Relaxed structures from a DFT study of the reaction Ti(OiPr)4 → Ti(OiPr)3* + OiPr* (dissociative adsorption) on bare Ge(100), with buckled dimers (p(2×2))

They can include metastable forms and reference structures, such as a clean host or a free molecule. Learned potentials proposed many of the starting structures, and made any amorphous part.

A slab (C12Ge56H44O4Ti), relaxed in r2SCAN+rVV10 with the first 32 atoms held:
117
Lattice="11.3135 0 0 0 11.3135 0 0 0 30" pbc="T T F"
H 3.683 0.842 6.007
H 9.322 0.855 6
H 4.815 1.974 6.007
H 10.459 1.992 6
H 0.855 3.665 6
H 6.498 3.683 6.007
H 1.992 4.802 6
H 7.63 4.815 6.007
H 3.665 6.511 6
H 9.34 6.498 6.007
H 4.802 7.649 6
H 10.472 7.63 6.007
H 0.842 9.34 6.007
H 6.511 9.322 6
H 1.974 10.472 6.007
H 7.649 10.459 6
Ge 2.828 0 6.938
Ge 8.485 0 6.938
Ge 0 2.828 6.938
Ge 5.657 2.828 6.938
Ge 2.828 5.657 6.938
Ge 8.485 5.657 6.938
Ge 0 8.485 6.938
Ge 5.657 8.485 6.938
Ge 1.414 1.414 8.352
Ge 7.071 1.414 8.352
Ge 4.243 4.243 8.352
Ge 9.899 4.243 8.352
Ge 1.414 7.071 8.352
Ge 7.071 7.071 8.352
Ge 4.243 9.899 8.352
Ge 9.899 9.899 8.352
Ge 11.308 0.011 9.759
Ge 8.528 2.786 9.755
Ge 2.779 2.877 9.765
Ge 0.012 5.643 9.759
Ge 5.644 5.663 9.758
Ge 2.871 8.444 9.755
Ge 8.451 8.521 9.761
Ge 5.66 11.31 9.761
Ge 4.213 1.44 11.089
Ge 7.088 4.218 11.074
Ge 9.887 7.08 11.085
Ge 1.436 9.878 11.078
Ge 7.054 9.921 11.247
Ge 9.932 1.409 11.256
Ge 1.39 4.265 11.28
Ge 4.25 7.042 11.255
Ge 8.507 5.616 12.449
Ge 2.822 0.001 12.477
Ge 5.658 2.829 12.473
Ge 0.044 8.45 12.451
Ge 8.489 0.015 12.689
Ge 11.302 2.839 12.75
Ge 2.818 5.669 12.743
Ge 5.645 8.488 12.686
Ge 7.189 7.06 13.971
Ge 9.931 9.785 13.962
Ge 1.576 1.456 14.08
Ge 7.112 1.56 14.057
Ge 4.205 4.088 14.068
Ge 9.736 4.243 14.074
Ge 1.427 7.23 14.083
Ge 4.099 9.859 14.052
Ge 4.983 0.674 14.832
Ge 6.347 4.944 14.845
Ge 0.721 10.626 14.876
Ge 10.702 6.272 15.11
Ge 8.959 8.025 15.374
Ge 3.307 2.363 15.677
Ge 8.042 3.263 15.663
Ge 2.415 8.921 15.672
H 0.438 3.702 16.294
H 2.107 5.638 16.544
H 6.566 8.507 16.762
H 11.145 10.635 16.921
O 10.739 6.178 17.052
C 0.144 3.855 17.337
H 8.719 10.793 17.282
H 6.211 6.109 17.362
H 10.414 3.556 17.453
H 4.708 7.051 17.473
C 1.78 5.756 17.581
C 0.352 5.291 17.765
C 6.504 8.197 17.818
H 9.535 0.943 17.862
H 0.772 3.203 17.948
H 1.89 6.804 17.864
C 5.701 6.911 17.906
Ti 9.569 7.615 18.032
C 10.741 10.469 17.955
C 9.408 11.185 18.034
O 10.597 9.086 18.111
H 2.444 5.152 18.204
O 7.821 7.964 18.271
H 4.866 9.519 18.257
H 6.466 10.236 18.529
C 5.877 9.323 18.622
H 8.125 4.774 18.718
H 0.654 0.736 18.753
H 0.067 5.403 18.812
H 1.401 10.441 18.811
H 5.592 6.594 18.947
C 0.466 10.989 18.931
H 8.965 11.036 19.022
O 9.756 6.682 19.59
H 9.378 4.003 19.703
C 8.489 4.638 19.739
H 5.82 9.05 19.678
H 0.11 10.858 19.955
H 7.716 4.115 20.307
C 8.818 5.977 20.383
H 7.902 6.586 20.422
H 10.297 5.221 21.754
C 9.383 5.819 21.783
H 9.621 6.792 22.212
H 8.662 5.318 22.432

A slab (C12Ge56H44O4Ti), relaxed in r2SCAN+rVV10 with the first 32 atoms held:
117
Lattice="11.3135 0 0 0 11.3135 0 0 0 30" pbc="T T F"
H 3.683 0.842 6.007
H 9.322 0.855 6
H 4.815 1.974 6.007
H 10.459 1.992 6
H 0.855 3.665 6
H 6.498 3.683 6.007
H 1.992 4.802 6
H 7.63 4.815 6.007
H 3.665 6.511 6
H 9.34 6.498 6.007
H 4.802 7.649 6
H 10.472 7.63 6.007
H 0.842 9.34 6.007
H 6.511 9.322 6
H 1.974 10.472 6.007
H 7.649 10.459 6
Ge 2.828 0 6.938
Ge 8.485 0 6.938
Ge 0 2.828 6.938
Ge 5.657 2.828 6.938
Ge 2.828 5.657 6.938
Ge 8.485 5.657 6.938
Ge 0 8.485 6.938
Ge 5.657 8.485 6.938
Ge 1.414 1.414 8.352
Ge 7.071 1.414 8.352
Ge 4.243 4.243 8.352
Ge 9.899 4.243 8.352
Ge 1.414 7.071 8.352
Ge 7.071 7.071 8.352
Ge 4.243 9.899 8.352
Ge 9.899 9.899 8.352
Ge 11.308 0.011 9.758
Ge 8.528 2.785 9.754
Ge 2.779 2.878 9.766
Ge 0.011 5.644 9.761
Ge 5.644 5.662 9.757
Ge 2.87 8.445 9.755
Ge 8.451 8.521 9.762
Ge 5.659 11.311 9.761
Ge 4.211 1.439 11.091
Ge 7.087 4.215 11.072
Ge 9.885 7.081 11.089
Ge 1.434 9.878 11.078
Ge 7.054 9.923 11.248
Ge 9.932 1.409 11.255
Ge 1.39 4.266 11.279
Ge 4.25 7.042 11.252
Ge 8.506 5.61 12.447
Ge 2.818 0.001 12.478
Ge 5.658 2.827 12.475
Ge 0.044 8.451 12.454
Ge 8.487 0.019 12.691
Ge 11.302 2.838 12.748
Ge 2.819 5.67 12.741
Ge 5.644 8.49 12.683
Ge 7.183 7.056 13.965
Ge 9.932 9.793 13.965
Ge 4.1 9.863 14.05
Ge 1.575 1.46 14.082
Ge 7.117 1.566 14.065
Ge 4.206 4.09 14.067
Ge 9.739 4.241 14.073
Ge 1.433 7.232 14.082
Ge 4.987 0.677 14.833
Ge 6.346 4.945 14.848
Ge 0.72 10.632 14.882
Ge 10.711 6.268 15.1
Ge 8.968 8.01 15.348
Ge 3.308 2.366 15.677
Ge 8.046 3.271 15.673
Ge 2.416 8.926 15.669
H 0.46 3.722 16.319
H 2.107 5.671 16.575
H 6.53 8.562 16.622
O 10.716 6.19 17.03
H 11.185 10.529 16.991
H 8.758 10.781 17.257
C 0.146 3.883 17.356
H 6.037 6.229 17.37
H 4.587 7.257 17.396
H 10.417 3.574 17.455
C 1.755 5.806 17.602
C 6.439 8.325 17.696
C 0.329 5.327 17.768
H 9.599 0.907 17.86
H 1.846 6.861 17.865
C 5.567 7.092 17.853
H 0.768 3.243 17.985
Ti 9.468 7.597 18.009
H 4.865 9.754 18.016
C 10.741 10.398 18.011
C 9.429 11.156 18.034
O 7.736 8.051 18.182
O 10.55 9.019 18.189
H 2.412 5.225 18.253
H 6.495 10.407 18.272
C 5.86 9.532 18.412
H 0.674 0.639 18.828
H 0.028 5.446 18.81
H 5.427 6.853 18.91
H 1.367 10.323 18.939
C 0.445 10.902 19.016
H 8.941 11.029 19.004
H 7.791 5.503 19.363
O 9.559 6.547 19.502
H 5.771 9.334 19.483
H 9.618 3.881 19.708
H 0.05 10.802 20.029
C 8.569 5.73 20.109
C 9.207 4.426 20.559
H 7.51 7.431 20.893
H 8.468 3.788 21.048
H 10.013 4.629 21.267
C 7.939 6.498 21.258
H 7.149 5.909 21.73
H 8.698 6.732 22.008

A slab (C12Ge56H44O4Ti), relaxed in r2SCAN+rVV10 with the first 32 atoms held:
117
Lattice="11.3135 0 0 0 11.3135 0 0 0 30" pbc="T T F"
H 3.683 0.842 6.007
H 9.322 0.855 6
H 4.815 1.974 6.007
H 10.459 1.992 6
H 0.855 3.665 6
H 6.498 3.683 6.007
H 1.992 4.802 6
H 7.63 4.815 6.007
H 3.665 6.511 6
H 9.34 6.498 6.007
H 4.802 7.649 6
H 10.472 7.63 6.007
H 0.842 9.34 6.007
H 6.511 9.322 6
H 1.974 10.472 6.007
H 7.649 10.459 6
Ge 2.828 0 6.938
Ge 8.485 0 6.938
Ge 0 2.828 6.938
Ge 5.657 2.828 6.938
Ge 2.828 5.657 6.938
Ge 8.485 5.657 6.938
Ge 0 8.485 6.938
Ge 5.657 8.485 6.938
Ge 1.414 1.414 8.352
Ge 7.071 1.414 8.352
Ge 4.243 4.243 8.352
Ge 9.899 4.243 8.352
Ge 1.414 7.071 8.352
Ge 7.071 7.071 8.352
Ge 4.243 9.899 8.352
Ge 9.899 9.899 8.352
Ge 11.306 0.007 9.761
Ge 8.523 2.79 9.76
Ge 2.785 2.873 9.758
Ge 0.013 5.651 9.758
Ge 5.646 5.667 9.761
Ge 2.875 8.439 9.762
Ge 8.442 8.529 9.759
Ge 5.664 11.3 9.757
Ge 4.22 1.43 11.072
Ge 7.085 4.223 11.085
Ge 9.877 7.088 11.076
Ge 1.437 9.872 11.085
Ge 9.919 1.398 11.254
Ge 1.402 4.274 11.261
Ge 4.265 7.051 11.271
Ge 7.043 9.913 11.261
Ge 2.824 0.003 12.467
Ge 5.621 2.84 12.452
Ge 8.465 5.685 12.453
Ge 11.307 8.484 12.471
Ge 8.474 0.008 12.702
Ge 11.311 2.844 12.702
Ge 2.839 5.654 12.738
Ge 5.662 8.477 12.738
Ge 1.561 1.469 14.047
Ge 7.087 1.579 14.018
Ge 9.751 4.248 14.014
Ge 9.851 9.76 14.047
Ge 4.244 4.086 14.055
Ge 7.224 7.068 14.058
Ge 1.455 7.235 14.072
Ge 4.096 9.883 14.064
Ge 4.96 0.712 14.84
Ge 10.62 6.378 14.835
Ge 0.666 10.656 14.822
Ge 6.304 5.004 15.071
Ge 8.079 3.253 15.583
Ge 8.916 8.057 15.647
Ge 3.265 2.397 15.655
Ge 2.354 8.984 15.651
H 4.605 6.798 16.077
O 5.85 5.419 16.94
H 6.848 1.07 17.141
H 3.223 5.021 17.108
H 9.846 5.279 17.131
C 4.827 6.464 17.099
H 6.303 8.003 17.404
C 3.572 5.87 17.699
H 2.79 6.633 17.709
H 10.36 2.982 17.795
C 5.396 7.626 17.88
H 4.654 8.428 17.903
H 4.547 0.75 18.095
C 6.645 1.253 18.207
H 0.425 4.027 18.163
C 9.837 5.032 18.207
O 6.344 2.634 18.329
Ti 6.772 4.36 18.335
C 10.701 3.805 18.424
H 5.619 10.693 18.445
C 5.44 0.439 18.641
O 8.494 4.753 18.553
H 8.732 1.53 18.659
H 3.752 5.538 18.722
H 0.015 6.502 18.701
H 9.665 7.098 18.796
H 5.628 7.328 18.905
H 8.153 11.183 18.876
C 7.894 0.923 19.001
C 10.309 6.24 18.993
H 10.661 3.494 19.471
H 5.254 0.566 19.709
O 5.977 5.024 19.791
H 7.728 1.119 20.064
H 3.966 3.302 20.08
H 10.294 6.022 20.063
H 4.417 5.612 20.934
H 5.331 2.698 21.024
C 4.561 3.47 20.98
C 5.204 4.845 20.962
H 3.915 3.369 21.853
H 6.555 6.075 22.11
H 6.88 4.337 22.211
C 6.091 5.09 22.171
H 5.507 5.032 23.091

A slab (C12Ge56H44O4Ti), relaxed in r2SCAN+rVV10 with the first 32 atoms held:
117
Lattice="11.3135 0 0 0 11.3135 0 0 0 30" pbc="T T F"
H 3.683 0.842 6.007
H 9.322 0.855 6
H 4.815 1.974 6.007
H 10.459 1.992 6
H 0.855 3.665 6
H 6.498 3.683 6.007
H 1.992 4.802 6
H 7.63 4.815 6.007
H 3.665 6.511 6
H 9.34 6.498 6.007
H 4.802 7.648 6
H 10.472 7.63 6.007
H 0.842 9.34 6.007
H 6.511 9.322 6
H 1.974 10.472 6.007
H 7.648 10.459 6
Ge 2.828 0 6.938
Ge 8.485 0 6.938
Ge 0 2.828 6.938
Ge 5.657 2.828 6.938
Ge 2.828 5.657 6.938
Ge 8.485 5.657 6.938
Ge 0 8.485 6.938
Ge 5.657 8.485 6.938
Ge 1.414 1.414 8.352
Ge 7.071 1.414 8.352
Ge 4.243 4.243 8.352
Ge 9.899 4.243 8.352
Ge 1.414 7.071 8.352
Ge 7.071 7.071 8.352
Ge 4.243 9.899 8.352
Ge 9.899 9.899 8.352
Ge 11.307 0.013 9.757
Ge 8.528 2.786 9.758
Ge 2.783 2.875 9.761
Ge 0.012 5.645 9.759
Ge 5.643 5.663 9.757
Ge 2.872 8.441 9.758
Ge 8.446 8.524 9.759
Ge 5.664 11.307 9.761
Ge 4.218 1.44 11.084
Ge 7.088 4.222 11.075
Ge 9.883 7.087 11.079
Ge 1.435 9.881 11.074
Ge 9.928 1.402 11.26
Ge 1.394 4.264 11.27
Ge 4.255 7.041 11.261
Ge 7.052 9.918 11.254
Ge 8.5 5.628 12.448
Ge 0.03 8.468 12.447
Ge 5.66 2.828 12.472
Ge 2.83 11.31 12.468
Ge 11.309 2.839 12.735
Ge 2.819 5.66 12.741
Ge 5.661 8.471 12.702
Ge 8.497 11.31 12.701
Ge 7.123 1.56 14.05
Ge 7.225 7.073 14.013
Ge 9.892 9.742 14.009
Ge 4.1 9.851 14.046
Ge 1.569 1.445 14.066
Ge 4.212 4.085 14.075
Ge 9.743 4.248 14.05
Ge 1.409 7.227 14.055
Ge 4.996 0.663 14.827
Ge 6.361 4.944 14.843
Ge 0.708 10.611 14.828
Ge 10.662 6.306 15.07
Ge 8.896 8.074 15.577
Ge 2.391 8.92 15.643
Ge 3.311 2.338 15.657
Ge 8.063 3.262 15.651
H 1.027 4.481 16.077
O 11.084 5.853 16.937
C 0.8 4.815 17.099
H 2.405 6.257 17.096
H 6.867 6.299 17.111
H 10.719 10.146 17.13
H 10.645 3.267 17.402
C 2.044 5.424 17.704
H 2.826 4.663 17.752
H 0.982 2.851 17.902
C 0.236 3.649 17.88
H 6.815 8.575 18.014
H 8.473 10.174 18.118
C 6.994 6.436 18.198
C 10.615 9.985 18.217
Ti 10.108 6.879 18.316
H 5.297 7.746 18.382
O 10.586 8.584 18.413
H 9.322 0.369 18.49
O 8.384 6.455 18.45
H 6.859 4.325 18.617
C 6.369 7.762 18.588
H 1.425 10.07 18.574
H 0.595 0.314 18.724
H 5.313 5.189 18.699
H 1.844 5.786 18.714
C 9.308 10.606 18.67
H 0.002 3.944 18.904
C 6.38 5.255 18.926
C 0.514 10.557 18.925
H 6.521 7.952 19.653
H 9.155 10.431 19.738
O 10.833 6.216 19.825
H 6.503 5.373 20.004
H 0.425 10.411 20.004
H 1.101 7.389 20.407
H 1.605 4.995 20.902
C 0.334 6.747 20.863
H 10.312 8.397 21.237
C 1.001 5.59 21.587
C 10.785 7.585 21.791
H 0.241 4.942 22.028
H 10.005 6.964 22.235
H 1.647 5.964 22.383
H 0.076 8.015 22.591

A slab (C12Ge56H44O4Ti), relaxed in r2SCAN+rVV10 with the first 32 atoms held:
117
Lattice="11.3135 0 0 0 11.3135 0 0 0 30" pbc="T T F"
H 3.683 0.842 6.007
H 9.322 0.855 6
H 4.815 1.974 6.007
H 10.459 1.992 6
H 0.855 3.665 6
H 6.498 3.683 6.007
H 1.992 4.802 6
H 7.63 4.815 6.007
H 3.665 6.511 6
H 9.34 6.498 6.007
H 4.802 7.649 6
H 10.472 7.63 6.007
H 0.842 9.34 6.007
H 6.511 9.322 6
H 1.974 10.472 6.007
H 7.649 10.459 6
Ge 2.828 0 6.938
Ge 8.485 0 6.938
Ge 0 2.828 6.938
Ge 5.657 2.828 6.938
Ge 2.828 5.657 6.938
Ge 8.485 5.657 6.938
Ge 0 8.485 6.938
Ge 5.657 8.485 6.938
Ge 1.414 1.414 8.352
Ge 7.071 1.414 8.352
Ge 4.243 4.243 8.352
Ge 9.899 4.243 8.352
Ge 1.414 7.071 8.352
Ge 7.071 7.071 8.352
Ge 4.243 9.899 8.352
Ge 9.899 9.899 8.352
Ge 0 0.002 9.761
Ge 8.524 2.788 9.762
Ge 2.785 2.874 9.755
Ge 0.003 5.647 9.764
Ge 5.637 5.679 9.755
Ge 2.863 8.45 9.769
Ge 8.45 8.517 9.756
Ge 5.673 11.302 9.753
Ge 4.215 1.422 11.065
Ge 7.082 4.244 11.068
Ge 9.885 7.098 11.099
Ge 1.421 9.872 11.108
Ge 7.059 9.908 11.243
Ge 9.927 1.389 11.251
Ge 1.398 4.266 11.26
Ge 4.256 7.053 11.27
Ge 5.632 2.858 12.42
Ge 8.495 5.628 12.466
Ge 0.02 8.457 12.503
Ge 2.856 11.291 12.464
Ge 0.034 2.794 12.711
Ge 2.804 5.677 12.733
Ge 5.674 8.483 12.714
Ge 8.53 11.264 12.693
Ge 7.038 1.505 13.894
Ge 1.609 1.422 14.05
Ge 4.162 4.06 14.035
Ge 9.885 4.317 13.996
Ge 4.114 9.879 14.036
Ge 7.28 7.144 14.054
Ge 1.391 7.196 14.095
Ge 9.879 9.714 14.091
Ge 6.246 5.072 14.765
Ge 0.727 10.588 14.803
Ge 5.043 0.621 15.068
Ge 7.998 3.382 15.251
Ge 10.736 6.234 15.273
Ge 2.414 8.924 15.624
Ge 3.264 2.391 15.703
Ge 8.936 8.041 15.729
H 11.036 0.832 16.595
O 6.03 0.197 16.715
H 2.477 5.785 16.757
Ti 7.463 1.547 16.929
O 11.146 5.485 16.875
O 9.077 0.857 17.079
H 5.264 9.658 17.112
C 10.429 0.854 17.516
H 0.642 7.304 17.484
H 5.375 4.543 17.618
H 3.533 0.02 17.7
H 10.544 3.015 17.663
H 10.41 10.02 17.74
C 5.547 10.546 17.691
C 2.055 5.717 17.764
C 0.63 6.243 17.785
H 7.88 5.044 17.907
H 2.069 4.666 18.064
H 7.548 9.83 18.073
C 10.748 2.13 18.271
O 7.006 2.53 18.32
C 10.684 10.906 18.318
H 2.695 6.291 18.44
C 4.335 11.105 18.405
H 0.492 2.142 18.541
C 6.686 10.204 18.628
H 0.429 10.838 18.579
H 4.567 3.446 18.744
C 5.337 4.213 18.662
H 4.602 0.707 18.94
C 7.799 4.712 18.946
C 6.693 3.684 19.091
H 10.296 6.539 19.141
H 3.955 10.373 19.12
H 10.151 2.181 19.186
H 8.761 4.298 19.242
C -0.001 6.142 19.162
H 10.095 10.921 19.238
H 6.983 11.081 19.213
H 5.049 5.067 19.279
H 6.365 9.43 19.327
H 11.269 5.095 19.473
H 7.586 5.583 19.57
H 0.581 6.7 19.9
H 6.641 3.346 20.134

A slab (C12Ge56H44O4Ti), relaxed in r2SCAN+rVV10 with the first 32 atoms held:
117
Lattice="11.3135 0 0 0 11.3135 0 0 0 30" pbc="T T F"
H 3.683 0.842 6.007
H 9.322 0.855 6
H 4.815 1.974 6.007
H 10.459 1.992 6
H 0.855 3.665 6
H 6.498 3.683 6.007
H 1.992 4.802 6
H 7.63 4.815 6.007
H 3.665 6.511 6
H 9.34 6.498 6.007
H 4.802 7.649 6
H 10.472 7.63 6.007
H 0.842 9.34 6.007
H 6.511 9.322 6
H 1.974 10.472 6.007
H 7.649 10.459 6
Ge 2.828 0 6.938
Ge 8.485 0 6.938
Ge 0 2.828 6.938
Ge 5.657 2.828 6.938
Ge 2.828 5.657 6.938
Ge 8.485 5.657 6.938
Ge 0 8.485 6.938
Ge 5.657 8.485 6.938
Ge 1.414 1.414 8.352
Ge 7.071 1.414 8.352
Ge 4.243 4.243 8.352
Ge 9.899 4.243 8.352
Ge 1.414 7.071 8.352
Ge 7.071 7.071 8.352
Ge 4.243 9.899 8.352
Ge 9.899 9.899 8.352
Ge 11.311 0.003 9.76
Ge 8.525 2.788 9.763
Ge 2.786 2.873 9.755
Ge 0.004 5.646 9.764
Ge 5.637 5.677 9.754
Ge 2.862 8.451 9.77
Ge 8.45 8.517 9.754
Ge 5.672 11.302 9.754
Ge 4.213 1.421 11.068
Ge 7.082 4.242 11.069
Ge 9.885 7.099 11.096
Ge 1.416 9.873 11.108
Ge 7.06 9.908 11.242
Ge 9.93 1.391 11.253
Ge 1.401 4.265 11.259
Ge 4.256 7.052 11.269
Ge 5.63 2.857 12.423
Ge 8.493 5.632 12.461
Ge 0.02 8.456 12.503
Ge 2.844 11.295 12.466
Ge 0.04 2.794 12.713
Ge 2.806 5.676 12.735
Ge 5.676 8.481 12.711
Ge 8.533 11.262 12.692
Ge 7.04 1.501 13.896
Ge 4.167 4.063 14.04
Ge 9.888 4.321 13.983
Ge 4.103 9.872 14.021
Ge 1.611 1.428 14.069
Ge 7.282 7.145 14.054
Ge 1.391 7.193 14.096
Ge 9.882 9.714 14.091
Ge 6.256 5.069 14.759
Ge 0.726 10.592 14.815
Ge 5.034 0.606 15.058
Ge 8.013 3.388 15.247
Ge 10.733 6.234 15.271
Ge 2.414 8.92 15.623
Ge 3.285 2.393 15.714
Ge 8.938 8.045 15.73
O 6.015 0.137 16.683
H 10.999 0.864 16.666
H 2.456 5.785 16.811
Ti 7.416 1.525 16.872
O 11.126 5.472 16.87
O 9.033 0.869 17.122
H 5.262 9.596 17.097
H 0.603 7.286 17.516
C 10.378 0.895 17.577
H 3.509 11.265 17.648
H 10.485 3.056 17.673
H 6.03 4.41 17.696
C 5.529 10.495 17.667
C 2.015 5.7 17.807
C 0.588 6.222 17.806
H 10.371 10.066 17.848
H 2.026 4.645 18.092
H 7.535 9.807 18.077
O 6.836 2.6 18.155
C 10.66 2.189 18.314
H 8.425 4.714 18.255
C 10.639 10.966 18.407
C 4.307 11.051 18.363
H 2.639 6.266 18.505
H 0.391 2.212 18.633
C 6.451 3.903 18.579
C 6.664 10.18 18.619
H 0.384 10.908 18.67
H 4.56 0.66 18.892
C 7.677 4.66 19.049
H 10.23 6.515 19.134
H 3.926 10.321 19.08
H 10.021 2.264 19.198
H 4.512 3.231 19.234
C 11.24 6.102 19.167
H 6.946 11.069 19.192
H 7.406 5.678 19.336
H 6.345 9.415 19.328
H 10.049 10.997 19.326
H 11.173 5.05 19.454
C 5.37 3.773 19.634
H 8.123 4.16 19.913
H 5.033 4.763 19.95
H 0.5 6.636 19.929
H 5.754 3.241 20.507

A slab (C12Ge56H44O4Ti), relaxed in r2SCAN+rVV10 with the first 32 atoms held:
117
Lattice="11.3135 0 0 0 11.3135 0 0 0 30" pbc="T T F"
H 3.683 0.842 6.007
H 9.322 0.855 6
H 4.815 1.974 6.007
H 10.459 1.992 6
H 0.855 3.665 6
H 6.498 3.683 6.007
H 1.992 4.802 6
H 7.63 4.815 6.007
H 3.665 6.511 6
H 9.34 6.498 6.007
H 4.802 7.649 6
H 10.472 7.63 6.007
H 0.842 9.34 6.007
H 6.511 9.322 6
H 1.974 10.472 6.007
H 7.649 10.459 6
Ge 2.828 0 6.938
Ge 8.485 0 6.938
Ge 0 2.828 6.938
Ge 5.657 2.828 6.938
Ge 2.828 5.657 6.938
Ge 8.485 5.657 6.938
Ge 0 8.485 6.938
Ge 5.657 8.485 6.938
Ge 1.414 1.414 8.352
Ge 7.071 1.414 8.352
Ge 4.243 4.243 8.352
Ge 9.899 4.243 8.352
Ge 1.414 7.071 8.352
Ge 7.071 7.071 8.352
Ge 4.243 9.899 8.352
Ge 9.899 9.899 8.352
Ge 11.311 0.003 9.76
Ge 8.525 2.788 9.761
Ge 2.785 2.874 9.756
Ge 0.003 5.647 9.764
Ge 5.638 5.677 9.755
Ge 2.863 8.451 9.768
Ge 8.451 8.516 9.757
Ge 5.673 11.301 9.753
Ge 4.214 1.42 11.066
Ge 7.084 4.241 11.068
Ge 9.883 7.094 11.102
Ge 1.417 9.872 11.105
Ge 7.061 9.909 11.244
Ge 9.929 1.393 11.252
Ge 1.398 4.266 11.26
Ge 4.256 7.054 11.267
Ge 5.638 2.851 12.418
Ge 8.493 5.624 12.473
Ge 0.023 8.453 12.501
Ge 2.849 11.291 12.463
Ge 0.035 2.798 12.715
Ge 2.805 5.678 12.731
Ge 5.676 8.482 12.712
Ge 8.532 11.267 12.693
Ge 7.044 1.507 13.905
Ge 4.176 4.066 14.023
Ge 9.882 4.314 14.007
Ge 4.108 9.876 14.025
Ge 1.614 1.432 14.056
Ge 7.284 7.15 14.057
Ge 1.392 7.193 14.098
Ge 9.887 9.719 14.084
Ge 6.261 5.069 14.757
Ge 0.728 10.601 14.809
Ge 5.037 0.615 15.055
Ge 8.005 3.378 15.283
Ge 10.731 6.238 15.276
Ge 2.416 8.924 15.62
Ge 3.283 2.404 15.693
Ge 8.943 8.057 15.725
O 5.995 0.16 16.709
H 0.134 1.651 16.758
Ti 7.395 1.535 16.947
O 11.129 5.505 16.889
H 2.46 5.787 16.855
H 5.173 9.642 17.087
O 8.976 0.837 17.303
H 11.045 10.482 17.401
H 0.616 7.339 17.468
H 5.801 4.843 17.567
H 3.481 0.034 17.683
C 11.062 1.935 17.741
H 10.609 2.925 17.65
C 5.478 10.516 17.676
C 2.004 5.75 17.848
C 0.583 6.287 17.803
H 7.452 9.735 18.057
C 10.065 0.902 18.226
H 1.995 4.707 18.176
H 8.271 4.789 18.237
O 6.893 2.492 18.336
H 0.595 2 18.429
H 4.631 3.834 18.434
C 10.66 10.827 18.365
C 4.279 11.102 18.388
H 2.625 6.336 18.531
C 5.523 4.45 18.551
C 6.601 10.13 18.615
H 9.913 10.108 18.703
H 4.563 0.697 18.925
C 6.673 3.65 19.133
H 10.203 6.643 19.085
H 3.882 10.376 19.1
H 0.174 10.84 19.077
H 9.645 1.217 19.191
C 7.961 4.446 19.228
H 5.284 5.297 19.197
C 11.214 6.238 19.158
H 6.923 10.99 19.21
H 6.251 9.358 19.302
H 11.148 5.202 19.501
H 8.764 3.836 19.644
H 7.821 5.318 19.869
H 0.459 6.815 19.899
H 6.391 3.281 20.128

A slab (C12Ge56H44O4Ti), relaxed in r2SCAN+rVV10 with the first 32 atoms held:
117
Lattice="11.3135 0 0 0 11.3135 0 0 0 30" pbc="T T F"
H 3.683 0.842 6.007
H 9.322 0.855 6
H 4.815 1.974 6.007
H 10.459 1.992 6
H 0.855 3.665 6
H 6.498 3.683 6.007
H 1.992 4.802 6
H 7.63 4.815 6.007
H 3.665 6.511 6
H 9.34 6.498 6.007
H 4.802 7.648 6
H 10.472 7.63 6.007
H 0.842 9.34 6.007
H 6.511 9.322 6
H 1.974 10.472 6.007
H 7.648 10.459 6
Ge 2.828 0 6.938
Ge 8.485 0 6.938
Ge 0 2.828 6.938
Ge 5.657 2.828 6.938
Ge 2.828 5.657 6.938
Ge 8.485 5.657 6.938
Ge 0 8.485 6.938
Ge 5.657 8.485 6.938
Ge 1.414 1.414 8.352
Ge 7.071 1.414 8.352
Ge 4.243 4.243 8.352
Ge 9.899 4.243 8.352
Ge 1.414 7.071 8.352
Ge 7.071 7.071 8.352
Ge 4.243 9.899 8.352
Ge 9.899 9.899 8.352
Ge 11.302 0.017 9.751
Ge 8.524 2.794 9.758
Ge 2.787 2.867 9.766
Ge 0.016 5.633 9.757
Ge 5.647 5.668 9.753
Ge 2.868 8.448 9.759
Ge 8.451 8.517 9.762
Ge 5.658 11.31 9.765
Ge 4.216 1.435 11.107
Ge 7.092 4.24 11.079
Ge 9.89 7.071 11.078
Ge 1.433 9.897 11.07
Ge 7.051 9.917 11.248
Ge 9.927 1.409 11.252
Ge 1.395 4.251 11.276
Ge 4.258 7.041 11.252
Ge 0.053 8.439 12.415
Ge 2.801 0.014 12.488
Ge 5.681 2.835 12.467
Ge 8.516 5.623 12.47
Ge 8.481 0.013 12.684
Ge 11.301 2.828 12.747
Ge 2.826 5.664 12.724
Ge 5.63 8.504 12.703
Ge 9.949 9.762 13.9
Ge 7.145 7.028 14.005
Ge 1.433 7.239 14.029
Ge 1.54 1.414 14.078
Ge 7.108 1.558 14.052
Ge 4.202 4.075 14.06
Ge 9.752 4.238 14.079
Ge 4.048 9.847 14.059
Ge 4.96 0.665 14.794
Ge 6.345 4.891 14.897
Ge 0.622 10.648 15.083
Ge 10.827 6.187 15.16
Ge 9.014 7.916 15.321
Ge 3.287 2.343 15.641
Ge 8.077 3.226 15.68
Ge 2.384 8.873 15.692
H 0.869 4.118 16.422
H 2.587 5.902 16.481
H 5.93 0.127 16.773
H 5.892 8.944 16.811
O 10.968 11 16.776
O 11.205 5.889 16.91
Ti 9.361 9.853 16.93
O 7.818 10.731 16.888
H 0.374 1.558 17.177
C 0.836 4.867 17.234
C 2.225 5.457 17.411
C 6.553 10.876 17.501
H 2.209 11.264 17.608
C 0.165 0.645 17.747
H 2.935 4.684 17.714
C 5.913 9.524 17.736
H 4.886 9.644 18.085
H 2.202 6.242 18.172
H 9.5 1.314 18.292
H 10.659 3.783 18.347
H 9.351 6.314 18.255
C 1.441 0.117 18.365
H 7.109 1.379 18.521
C 0.35 4.185 18.498
H 6.481 8.969 18.486
O 9.47 9.003 18.46
H 7.774 6.99 18.727
C 6.669 0.409 18.754
C 10.397 0.917 18.771
H 1.026 3.373 18.777
H 1.252 10.485 18.879
H 1.829 0.842 19.084
C 8.789 6.779 19.067
H 0.168 7.42 19.069
H 5.679 0.571 19.185
H 10.145 0.004 19.317
H 0.315 4.904 19.32
H 10.75 1.655 19.492
C 9.485 8.05 19.515
H 7.295 11.212 19.491
H 8.734 6.075 19.901
C 10.928 7.816 19.923
H 8.93 8.508 20.345
H 0.079 8.745 20.254
H 10.977 7.095 20.741
